| Formula | Case | Method | Remark | Core-level Ti 2p3/2 binding energy (from the vacuum level of the adsorbate-free surface, calibrated to one measured line) [eV] |
|---|---|---|---|---|
| hydroxylated anatase TiO2(001), with 4.7 terminal OH per nm² | surface Ti atom (bonded to 4 O, and to O of the adsorbate; 1.6 Å below the adsorbate-free surface's top heavy atom) beside the adsorbed product of the step OH* + HCOOH → O2CH* + H2O, coverage 0.78 per nm² | r²SCAN ΔSCF on r²SCAN+rVV10 geometries | the real surface's full reconstruction is left out; its calibration, in a metal, may not carry over; the product may have lower forms; less sure for a transition metal in a compound | 463.15 |